We ran DFT-PBE on corundum-type gallia and found that its volumetric mass density is 6.19 g/cm³ and its crystal binding energy relative to isolated atoms is 4.72 eV atom⁻¹. In experiments on it, the density is 6.44 g/cm³ (corundum, calculated from unit cell). In experiments on Ga2O3 (C2/m), the cohesive energy is 4.94 eV per atom (heats of formation).

When zinc-blende ZnS (F-43m) is calculated with DFT-r2SCAN, the volumetric mass density is 4.14 g/cm³, the energy relative to competing phases is -599 meV per atom and the crystal binding energy relative to isolated atoms is 3.19 eV atom⁻¹. As measured, it has a density of 4.1 g/cm³ (sphalerite) and a cohesive energy of 3.11 eV per atom (zincblende).

We ran r2SCAN+U on Lu5Cr3O12 (P21/c) and found that its volumetric mass density is 9.01 g/cm³ and its energy relative to competing phases is 40 meV per atom.

When cubic Ba2ScSbO6 (Fm-3m) is calculated with DFT-r2SCAN, the volumetric mass density is 6.42 g/cm³, the energy relative to competing phases is -138 meV per atom and the crystal binding energy relative to isolated atoms is 5.70 eV atom⁻¹. As measured, Ba2ScSbO6 (tetragonal) has a density of 6.54 g/cm³.